DFT results

Ti4Rh3Au5 [C2/m] by PET-OMat-S (machine-learned potential) -> Voigt–Reuss–Hill shear modulus 52.31 GPa, VRH Young's modulus 141.5 GPa, maximum zone-centre phonon frequency ω_max of the modelled cell 243.0 cm⁻¹, energy of mixing ΔE_mix (reference states: TiRh2 and TiAu2, both in space group Cmmm) -10.29 meV per atom, Poisson's ratio (Hill) 0.353, aggregate compressional wave velocity VP 4.249 km/s
GaB3As2PSb [Cm] by DFT (PBEsol) -> Voigt–Reuss–Hill shear modulus 81.94 GPa, VRH Young's modulus 197.0 GPa, Poisson's ratio (Hill) 0.202, HV (empirical estimate) 12.37 GPa, aggregate compressional wave velocity VP 6.494 km/s, aggregate shear-wave velocity VS 3.967 km/s
InAl2PAs2 [I-4m2] by PET-OMat-S (machine-learned potential) -> Voigt–Reuss–Hill shear modulus 35.00 GPa, VRH Young's modulus 88.90 GPa, C11 118.9 GPa, C12 27.18 GPa, C13 48.48 GPa, C33 93.80 GPa
calcium metatantalate [P4/mmm] by DFT (PBEsol) -> Voigt–Reuss–Hill shear modulus 95.96 GPa, VRH Young's modulus 250.0 GPa, C11 445.9 GPa, C12 57.88 GPa, C13 107.1 GPa